Calculated properties

a Si vacancy near the interface of SiO2 on 4H-SiC(11-20), 0.7 Å into the 4H-SiC from interface 1, at a site bonded to 3 C + 1 O by DFT (r2SCAN) (remark: one site in one model; the defect moves or rebonds away from this site; includes a wider rearrangement of the stack; its rebonding leaves an atom further out short of a bond; the same calculation in HSE06 missed its lab check) → +1/-1 CTL referenced to the 4H-SiC VBM 2.34 eV, -1/-3 CTL referenced to the 4H-SiC VBM 2.60 eV
the reaction Al(N(CH3)2)3* → Al(N(CH3)2)2* + N(CH3)2* on Al/Ni-terminated NiAl(110) precovered with 3.0 (Cp) per nm², 1.64 nm² cell by harmonic transition-state theory on RPBE//rev-vdW-DF2 (remark: the layer rearranges into a higher form than its reference, and a lower one may exist; may be too fast, as any rise to the separated fragments isn't counted; the reactant is unbound in this method, so this means little) → log10(kf/s⁻¹) at 200 °C -10.2, log10(kf/s⁻¹) at 300 °C -6.7, log10(kf/s⁻¹) at 400 °C -4.3
SiMe3(NMe2) adsorbed on hydroxylated monoclinic ZrO2(001), with 7.5 bridging OH per nm², intact molecule, surface coverage 0.93 nm^-2 by r²SCAN+rVV10 → shortest interfacial H-Zr bond, adsorbate H to substrate Zr 2.73 Å, min. d(H···N), H-bond with surface O-H as the donor 1.69 Å, maximum adsorption-induced Si–N bond length change 0.029 Å, maximum adsorption-induced C–N bond length change 0.014 Å
O at the Σ5 (310)[001] symmetric tilt grain boundary in fcc Ir, one solute atom per 0.94 nm² by RPBE (remark: only its sign in r2SCAN was checked against measurements) → ΔW_sep per solute atom (Rice-Wang), as-cleaved solute site, negative for embrittlement -2.89 eV